Calculated properties

We ran r2SCAN meta-GGA on a (11-20)-oriented Hf2NiPtSi2 surface (No. 160) (film thickness 10.4 Å) and found that its average nearest-neighbor distance ⟨d_NN⟩ is 2.453 Å, its slab thickness between the outermost nuclei is 8.558 Å and its shortest interatomic distance is 2.325 Å.
We ran HSE06+D3(BJ) on Hf2S5Se3Ti2 (No. 6) and found that its theoretical widest band gap in the vicinity of the Fermi level is 0.474 eV and its theoretical occupied-unoccupied gap is 0.474 eV.
We ran r2SCAN meta-GGA on Cd substituting for In in AgInTe2 (Pna21) (1 in 8) and found that its unit-cell edge length a is 7.861 Å, its unit-cell parameter b is 9.155 Å, its lattice constant c is 7.550 Å, its ⟨d⟩ from the doped site to its 4 NNs is 2.826 Å and its volume change per atom is -0.476 %.
When a (110) thin film of Ca5In4Zn (≈8-Å-thick layer) is calculated with r2SCAN meta-GGA, the workfunction is 3.46 eV.